DFT results

The (10-10) face of Mg$_6$PtGa$_2$ intermetallic [P-62m] (6.7 Å film) was studied in r2SCAN, where its ⟨d$_{NN}$⟩ equals 2.776 Å, its film thickness t from the outermost nuclear positions equals 4.960 Å and its min. internuclear distance equals 2.663 Å.
Within SCAN, a neutral Mg vacancy in MgCd3O4 [Cmmm] (32-atom cell, from the pure elements) (remark: doubtful: it includes the strain energy of another functional's geometry) is found to have an E$_f$ of 7.3 eV.
Within HSE06, CuGaSTe(010) surface [Cc] (8.0 Å film) is found to have a computed smallest valence-to-conduction band gap at the same k-point of 2.408 eV.
Within HSE06, AcIO$_2$Sr [I4mm] is found to have a formation energy of -2.9 eV/atom.
Within r2SCAN, Y substituting for Sr in BaSrTiS4 [P21/m] (1 in 4) is found to have a computed widest DOS gap near the Fermi level E$_F$ of 2.155 eV and a computed E$_{gap}$ (HOMO-LUMO) of 0.163 eV.
Within WC, Si substituting for Al (site 1 of 3) in GaAl3PSb3 [Pm] (1 in 12) is found to have a computed widest DOS gap near the Fermi level E$_F$ of 0.321 eV and a computed E$_{gap}$ (HOMO-LUMO) of 0.000 eV.
Within HSEsol, the (110) face of Mg$_2$ScZn intermetallic [P4mm] (4.4 Å film) (remark: doubtful: it includes the strain energy of another functional's geometry) is found to have a surface energy σ of 1.0 J/m².
The (100) face of lanthanum gold zinc germanide LaAuZn$_2$Ge [I4mm] (6.3 Å film) was studied in r2SCAN+SOC, where its density of states within about 0.2 eV of the Fermi energy equals 0.479 states/eV per atom.
Within MACE-MPA-0 (machine-learned potential), the (100) surface of Mg2AgAlS4 [I-42m] (11.3 Å film) is found to have a surface energy σ of 0.8 J/m².
Within r2SCAN, the (010) face of hafnium tantalum niobium oxide Hf$_2$TaNbO$_8$ [Cmm2] (10.2 Å film) is found to have a ⟨d$_{NN}$⟩ of 1.970 Å, a film thickness t from the outermost nuclear positions of 9.384 Å and a min. internuclear distance of 1.857 Å.
Within SG4, a P-for-Se substitution (PSe) (site 1 of 4) in 4H(a)-tantalum diselenide (1 in 24) is found to have a density of states within about 0.4 eV of the Fermi energy of 0.662 states/eV per atom.
A neutral Ge-site vacancy (VGe) (next to 3 Si and 1 Sn) in CGeSiSn [Pm] (32-atom cell) was studied in r2SCAN, where its density of states within about 0.4 eV of the Fermi energy equals 0.138 states/eV per atom.
VZn$_3$Ga$_3$ intermetallic [R-3m] was studied in PBEsol, where its C33 equals 187.1 GPa, its C44 equals 53.22 GPa, its ν (Hill average) equals 0.246, its longitudinal wave speed c$_L$ in a polycrystal equals 5.213 km s⁻¹, its transverse sound velocity v$_t$ of the polycrystalline aggregate equals 3.025 km s⁻¹ and its θ$_D$ from elastic constants equals 402.2 K.
La6SbBi5 [C2/m] was studied in r2SCAN, where its formation energy equals -1.3 eV/atom.
Ta5Ti [P-6m2] was studied in vdW-DF2, where its density of states within about 0.4 eV of the Fermi energy equals 1.147 states/eV per atom.
The (110) face of niobium selenide Nb$_5$Se$_4$ [I4/m] (7.0 Å film) was studied in HSE03, where its vacuum work function equals 3.6 eV.
Within HSE12, K$_2$AgBi intermetallic [Cmcm] is found to have a computed widest DOS gap near the Fermi level E$_F$ of 1.560 eV and a computed E$_{gap}$ (HOMO-LUMO) of 1.560 eV.
Within HISS, an Y-for-La substitution (YLa) (next to 8 Ag and 6 La) in La$_5$Ag$_3$ intermetallic [P4/mmm] (1 in 20) is found to have a density of states within about 0.4 eV of the Fermi energy of 0.944 states/eV per atom.
A Nb-for-Ti substitution (NbTi) in B19 PdTi (1 in 16) was studied in PBEsol, where its ΔE$_{sub}$ equals 0.6 eV.
Within PBEsol, a film with its surfaces parallel to the (100) planes of WIr$_3$ intermetallic (about 9 Å thick ({0001} on the underlying hexagonal axes)) is found to have a density of states within about 0.2 eV of the Fermi energy of 0.768 states/eV per atom.
Within HSE06, an Ir-for-Pt substitution (IrPt) in Mg$_6$Rh$_2$Pt intermetallic [P-3m1] (1 in 4) is found to have a ΔE$_{sub}$ of 1.1 eV.
Within HSE12s, Co$_3$Ge$_3$PdSi(010) surface [Cm] (7.1 Å film) (remark: doubtful: it includes the strain energy of another functional's geometry) is found to have a surface energy σ of 1.5 J/m².
A Br-for-Se substitution (BrSe) (site 1 of 4) in 4H-niobium diselenide [P-6m2] (1 in 24) was studied in LDA (remark: doubtful: it includes the strain energy of another functional's geometry), where its ΔE$_{sub}$ equals -0.8 eV.
Within vdW-DF2, the nickel silver telluride Ni$_2$AgTe$_3$ [P-3m1] is found to have a density of states within about 0.4 eV of the Fermi energy of 0.365 states/eV per atom.